Computed values

formula	symmetry	system	method	remark	result
alpha-Ga2O3	R-3c	interstitial H	DD-RSH-CAM	this method missed its lab check	highest stable charge state 1 e; lower limit of the stable charge states 0.00 e
unmodified ZrO2(-111) in the monoclinic phase	-	ordered monolayer of the carboxylic acid C19H38O2 (R-COOH → RCOO* + H*, R = octadecyl, H* on a surface anion)	r2SCAN+rVV10 on rev-vdW-DF2 geometries	this kind of calculation missed its lab check	more stable of the coverages 2.25 and 4.51 by energy per molecule 2.25 molecules/nm²
NH2NH* → NH2N* + H* on Ir(111)	-	-	r2SCAN+rVV10//rev-vdW-DF2	not checked against measurements	energy of reaction with all species adsorbed separately 0.26 eV
hydrolysis of Si(NH2)3–NHCH3 (a cluster mimicking SiCN) at the Si–N bond promoted by H3PO4(aq)	-	3 extra explicit H2O, [etchant] = 1 M, associative pathway	ωB97M-V/SMD//B3LYP-D4	this method missed its lab check	free energy of the pre-reaction complex with respect to the isolated reactants at 25 °C -28.1 kJ/mol; Gibbs energy of activation Δ‡G for TS1 measured from the isolated reactants (formation of the Si-O bond, 25 °C) -3.5 kJ/mol; ΔG(INT1, adduct) at 25 °C relative to separated reactants -29.1 kJ/mol; relative Gibbs energy of TS2 (2 H transfers, 25 °C, separated reactants = 0) -23.8 kJ/mol; Gibbs free energy of the second intermediate (adduct) relative to the separated reactants at 25 °C -85.5 kJ/mol; Gibbs free energy of TS3 (Si-N bond cleavage) relative to the separated reactants at 25 °C -41.6 kJ/mol